At the r²SCAN level, Li substituting for Pd (next to 3 In and 9 Pd) in Pd2CuIn [P3m1] (5.56% Li) shows a density of states within about 0.4 eV of the Fermi energy of 0.467 states/eV per atom.
At the PET-OMat-S+D3(BJ) (machine-learned potential) level, a neutral bromine vacancy (VBr) in orthorhombic ordered Rb$_{0.5}$Li$_{0.5}$AgBr$_{2}$ [No. 23] (32-atom supercell, referenced to the pure elements) shows a formation energy E$_{f}$ of 3.07 eV.
According to r2SCAN+SOC, a (100) slab of orthorhombic SrAuIn [No. 62] (7.7 Å slab) has a calculated bandgap energy of 0.00 eV.
According to PET-OMat-S (machine-learned potential), tetragonal YIr$_{4}$Ge$_{6}$ [No. 121] has a bulk elastic modulus of 146 GPa.
According to TM, a neutral Au-on-Sb antisite (site 3 of 3) in Au5Sb3 [Pmm2] (32-atom cell) (remark: doubtful) has a density of states within about 0.4 eV of the Fermi energy of 0.344 states/eV per atom.
At the HSE06 level, a (11$\bar{2}$0) slab of rhombohedral ScSnO$_{2}$ [No. 166] (4.8 Å slab) (remark: doubtful: it includes the strain energy of another functional's geometry) shows a surface energy σ of 1.22 J/m2.
According to r²SCAN, a (100) slab of tetragonal BaScSi [No. 129] (7.2 Å slab) has a surface energy σ of 0.87 J/m2.
According to r²SCAN, manganese at the iron position (MnFe) in rhombohedral BaFe$_{2}$B$_{2}$O$_{7}$ [No. 155] (1-in-6 replacement) (remark: not the ground state) has a net magnetic moment of the simulation cell (spin only) of 29 μ_B and a highest spin magnetic moment among all atomic sites of 4.083 μ_B.
According to SOGGA11, rhombohedral RbNa$_{2}$Au$_{3}$Bi$_{2}$ [No. 166] has a bulk elastic modulus of 22 GPa.
According to LDA, neutral silver on the calcium site (AgCa) in tetragonal Ca$_{2}$AgGa$_{3}$Al$_{4}$ [No. 115] (supercell of 30 atoms) has a density of states within about 0.4 eV of the Fermi energy of 0.289 states/eV per atom.
At the r²SCAN level, rhombohedral ordered In$_{0.25}$Al$_{0.75}$P$_{0.75}$As$_{0.25}$ [No. 160] shows a lattice parameter along the a axis of 3.981 Å and a lattice parameter c of 39.10 Å.
At the r²SCAN level, trigonal ordered InP$_{0.5}$As$_{0.5}$ [No. 156] shows a calculated largest energy gap near the Fermi level of 0.530 eV and a calculated E$_{LUMO}$ − E$_{HOMO}$ of 0.530 eV.
At the r2SCAN+D3(BJ) level, the (110) surface of Bi2Ti2O7 [C2/m] (5.6 Å film) shows an IP of 6.92 eV.
At the PBEsol level, orthorhombic CaLa$_{2}$Pd [No. 62] (remark: without LO-TO splitting) shows an ω$_{max}$(Γ) of 167 cm-1.
At the r2SCAN+SOC level, a neutral molybdenum vacancy (VMo) (site 2 of 5) in trigonal TaNbMo$_{5}$P$_{7}$ [No. 156] (42-atom supercell, referenced to the pure elements) shows a formation energy E$_{f}$ of 2.81 eV.
At the r2SCAN+rVV10 level, W substituting for Nb (site 1 of 2) in NbSe2 [P63/mmc] (25% W) shows a density of states within about 0.4 eV of the Fermi energy of 0.554 states/eV per atom.
At the r²SCAN level, tantalum at the vanadium position ($\mathrm{Ta_{V}}$) (site 1 of 2) in orthorhombic V$_{3}$Ru [No. 63] (4.17% Ta doping) shows a density of states within about 0.4 eV of the Fermi energy of 0.658 states/eV per atom.
According to HSE06, gold at the nickel position (AuNi) (site 2 of 3) in tetragonal ordered YNi$_{2}$Ge$_{1.5}$Si$_{0.5}$ [No. 115] (1-in-16 replacement) has a density of states within about 0.4 eV of the Fermi energy of 0.364 states/eV per atom.
At the HSE06 level, the (100) surface of LaAu6 [C2/c] (7.7 Å film) shows a calculated bandgap energy of 0.00 eV.
According to MS-PBEl, a neutral hafnium vacancy (VHf) in hexagonal Hf$_{3}$RhCoCuAl$_{3}$ [No. 174] (supercell of 27 atoms) has a density of states within about 0.4 eV of the Fermi energy of 0.520 states/eV per atom.
At the PBEsol level, a (11$\bar{2}$0) slab of trigonal ordered Sr$_{0.5}$Ca$_{0.5}$AgAs [No. 164] (8.9 Å slab) shows an EA of 3.53 eV.
At the PBEsol level, the neutral nitrogen interstitial ($\mathrm{N_{i}}$) in orthorhombic Ir$_{5}$RhAl$_{6}$ [No. 65] (36-atom supercell, referenced to the pure elements) shows a formation energy E$_{f}$ of 3.19 eV.
According to BEEF-vdW, antimony at the sulfur position (SbS) (next to 3 Cd and 1 Mg) in monoclinic Mg$_{2}$Cd$_{3}$HgS$_{6}$ [No. 8] (1-in-18 replacement) has a calculated largest energy gap near the Fermi level of 0.561 eV and a calculated E$_{LUMO}$ − E$_{HOMO}$ of 0.000 eV.
According to r²SCAN, the point defect Fe_Co in WCoPb2O6 [C2/m] (sublattice concentration 1/4) (remark: not the ground state) has a lattice parameter along the a axis of 9.699 Å, a unit-cell edge length b of 5.646 Å, a lattice parameter c of 5.718 Å, an avg. dopant–NN distance (6 neighbors) of 2.090 Å and a lattice volume change on a per-atom basis of 0.161 %.